HSE06+BSE gives SrMnCl4 (P2/m) a lowest direct exciton binding energy of 1.054 eV, a first bright exciton energy EX of 4.793 eV and a n(589 nm) with excitonic effects of 1.764. r²SCAN gives Al3AgNiPtZr3 (P-6, #174) a formation energy of -0.71 eV atom⁻¹.